Simulation summary

amorphous phase of SiO$_{2}$, reaction Si-O + HBr → Si-Br + H-O of one molecule with one Si-O bond, at one 1.64 Å bond picked for a low transition state, with the attacked Si bonded to 4 O, and the leaving O to 2 Si at an angle of 128° to the bond; PBE0-D3(BJ) on r²SCAN+rVV10 geometries (remark: barely checked against measurements; a learned potential made the glass; probably about 0.2 eV too low, to judge by coupled cluster on molecules); transition state energy E$_{TS}$ (referenced to the free gas and pristine glass): 0.54 eV; reaction barrier measured from the molecule's most stable state beside the bond: 0.88 eV
wurtzite-type GaN with Sc substituting 41.7% of the cations in c-axis-oriented columns, stress-free, Ga28Sc20N48 cell, uniform polarization reversal through the layered hexagonal structure; LDA (remark: not checked against measurements); ferroelectric switching barrier: 124.1 meV per formula unit; total energy change on polarization reversal with the dopant configuration frozen: -0.1 meV per formula unit
TiN(100) + 16.8 F/nm² (adsorbed on the bare surface), removal of one surface atom as TiF(g), 0.71 nm² cell; RPBE//r²SCAN+rVV10 (remark: not checked against measurements; a rebuilt layer, which a real surface needn't reach; an upper bound; the slab may be too thin); removal energy at the easiest site found, with any ligands taken from the surface: 6.59 eV
amorphous InGaZnO4, O atom (neighbours Ga at 1.88 Å (which has 4 O), Ga at 1.97 Å (5 O), Zn at 2.05 Å (4 O), Zn at 2.07 Å (4 O)), defect-free, quenched sample 4, 1 eV broadening, energy scale calibrated to ZnO's measured peak; r²SCAN with a full core hole (remark: such values missed their lab check; a learned potential made the glass); leading-edge position of the O K-edge XAS at σ$_{abs}$ = 0.25 Mb: 532.82 eV; E$_{centroid}$ (O K-edge XAS, 528–548 eV): 538.89 eV; O K-edge XAS peak position (1st of 2 peaks): 535.1 eV; O K-edge absorption peak energy (2nd of 2 peaks): 541.3 eV
MoOBr$_{2}$ adsorbed on the Si-terminated (10$\bar{1}$1) surface of hexagonal MoSi$_{2}$; RPBE//rev-vdW-DF2 (remark: the same calculation in rev-vdW-DF2 missed its lab check on binding energies); free energy of adsorption with harmonic vibrational contributions at 200 °C and 10 Pa: -1.22 eV; free energy of adsorption with harmonic vibrational contributions at 300 °C and 10 Pa: -0.92 eV; free energy of adsorption with harmonic vibrational contributions at 400 °C and 10 Pa: -0.61 eV
cation-deficient wurtzite Zn$_{0.67}$Mg$_{0.33}$O with 4.17% of cation sites vacant to compensate Sn on 4.17% of cation sites, stress-free, one quasi-random Zn28Mg16Sn2O48 cell; r²SCAN+rVV10 (remark: not checked against measurements; functionals disagree widely); electromechanical coupling factor kt²: 29.2 %
Ga$_{2}$O$_{3}$ (amorphous), O atom (neighbours Ga at 1.82 Å (which has 4 O), Ga at 1.90 Å (4 O), Ga at 1.92 Å (5 O); 2.94 Å from the defect) at an O vacancy (charge +1; the missing O was bonded to 3 Ga; nearest metals Ga at 1.7 Å, Ga at 1.7 Å, Ga at 1.8 Å, Ga at 3.7 Å and Ga at 3.7 Å); r2SCAN (remark: a learned potential made the glass; this form is never the stable one in HSE06); s contribution to the local spin moment in the PAW sphere: 0.008 electrons; p component of the local spin magnetization in the PAW sphere: 0.070 electrons
gas-phase dissociative electron attachment e⁻ + Ru(dmae) → Ru + dmae⁻, dmae: 2-dimethylaminoethoxo; ωB97M-V//ωB97X-D3(BJ) (remark: not checked against measurements; a ground state's spin is unsure; an atom's spin-orbit lowering may be too small); thermochemical threshold at 0 K: 1.66 eV
amorphous In-Zn oxide (In:Zn = 1:2), O atom (neighbours Zn at 1.96 Å (which has 4 O), Zn at 1.97 Å (4 O), Zn at 2.01 Å (4 O), Zn at 2.02 Å (4 O); 2.6 Å from the defect) at interstitial H (charge 0; as H on metal; nearest metals Zn at 1.7 Å, In at 2.4 Å, Zn at 2.8 Å, In at 2.9 Å and Zn at 3.1 Å); r2SCAN (remark: a learned potential made the glass; the structure isn't a minimum in HSE06; this form is never the stable one in HSE06); s contribution to the local spin moment in the PAW sphere: 0.003 electrons; p component of the local spin magnetization in the PAW sphere: 0.085 electrons
transition state for Al(CH$_{3}$)$_{3}$ + Si(OOH)(OSiH$_{3}$)$_{3}$ → Al(OOSi(OSiH$_{3}$)$_{3}$)(CH$_{3}$)$_{2}$ + CH$_{4}$ in the gas phase, singlet path; second reactant: a molecular model of a hydroperoxide; surface modeled: silica; ωB97X-D3(BJ) (remark: another of the model's groups binds in the highest saddle, which may lie too low); length of the forming H–C bond: 1.37 angstrom; Mayer bond index for the forming H-C bond: 0.50
amorphous ternary oxide containing gallium and zinc in a mole ratio of 2 to 1, O atom (bonded to 3 Ga; 3.30 Å from the defect) at an O vacancy holding two H (charge +2; as one H on metal and a hydroxyl; the missing O was bonded to 3 Ga; nearest metals Ga at 1.6 Å, Ga at 2.0 Å, Ga at 2.3 Å, Zn at 3.1 Å and Ga at 3.2 Å); LAK on r²SCAN geometries (remark: such values missed their lab check; a learned potential made the glass); ¹⁷O quadrupole coupling C_Q (eQV_zz/h): 4.19 MHz
H-covered Si(001)-2×1, reaction H(g) + H* → H2(g) (abstraction by a radical) at a surface Ge atom next to Ge, 2.36 nm² cell; RPBE//r²SCAN+rVV10 (remark: not checked against measurements); energy of the separated products relative to the separated reactants: -1.56 eV; energy of the adsorbed products relative to the separated reactants, before desorption: -1.56 eV; energy needed to release the adsorbed product into the gas phase: 0.00 eV
amorphous-phase HfOF$_{2}$, reaction HfCl2* + 2 F* → Hf vacancy + HfF2Cl2(g) at a top Hf atom (originally bonded to 6 F), 1.39 nm² cell; r²SCAN+rVV10 (remark: not checked against measurements; one site of one small amorphous model); ΔE$_{des}$ of the etch product: 2.94 eV
the gas-phase ion-pair formation e⁻ + CF2Cl → CFCl⁺ + F⁻ + e⁻; PBE0-D3(BJ)//ωB97X-D3(BJ) (remark: not checked against measurements); thermochemical threshold at 0 K: 10.85 eV
β-Si3N4(0001) with 6.0 NH2 and 6.0 NH per nm², band of the antisymmetric Si-N stretch of N bonded to Hf and two Si (one mode per cell) at the reacting site after the step N-HfCl3* + NH3 → N-HfCl2(NH2)* + HCl (earlier: HfCl4 binds at N-H and loses Cl as HCl), 1.5 nm² cell; rev-vdW-DF2 (remark: the product may have lower forms); bond length averaged over the stretching bonds: 1.706 angstrom
amorphous In-Ga-Zn oxide (In:Ga:Zn = 1:1:4), Zn atom (bonded to 5 O; 3.84 Å from the defect) at an O vacancy holding two H (charge +2; as one H on metal and a hydroxyl; the missing O was bonded to 2 Ga and 1 Zn; nearest metals Ga at 1.8 Å, Zn at 1.9 Å, Ga at 2.0 Å, Ga at 3.2 Å and Ga at 3.4 Å); r2SCAN (remark: such values missed their lab check; a learned potential made the glass; the sign means little, as η is near 1); C_Q(⁶⁷Zn): -28.8 MHz; η (EFG): 0.94